r2SCAN run on delafossite LuAgO2 in R-3m finished: magnetization M = 0.00 μ_B/atom